{"compound": "amorphous InGaZnO4", "system": "In atom (bonded to 6 O; 2.83 Å from the defect) at interstitial H (charge -1; as a hydroxyl; nearest metals Zn at 2.5 Å, Zn at 2.6 Å, In at 2.6 Å, In at 2.8 Å and Ga at 2.9 Å)", "method": "r²SCAN", "remark": "not checked against measurements; a learned potential made the glass; metals trap two of the electrons, and in HSE06 such forms are almost never as stable as charge +1; includes a lasting rearrangement of the glass; without the cell's charged background, about 0.2 eV higher per unit of positive charge; with the core hole its sign may differ", "In 1s binding energy shift in the initial-state approximation, relative to the In mean in the pristine film [eV]": -0.35, "In 1s binding energy shift in the initial-state approximation, relative to the same atom without the defect [eV]": -0.04}